formula & symmetry & case & method & calculated energy band gap [eV] \\
\hline
SnSi2 & P2/m & - & MS2 & 0.4 \\
BaMgS2O8 & R-3, No. 148 & - & r2SCAN+D3(BJ)-ATM & 7.0 \\
AlB2N3 & I-4m2 & +1.5% biaxial strain in the (110) plane & r²SCAN & 3.6 \\
FeB2 & Pmmn & - & HSE & 0.0 \\
ordered TlI0.5Cl0.5 & Amm2, No. 38 & +1% (001) biaxial strain, out-of-plane dimension fixed & LDA (VWN) & 1.5 \\
Ti2AlAg & P4/mmm & - & SG4 & 0.0 \\
InAlGa2As4 & Amm2 & - & DD-r2SCANH & 1.3 \\
CoPt3Si8 & Pm-3m, No. 221 & - & HISS & 0.0 \\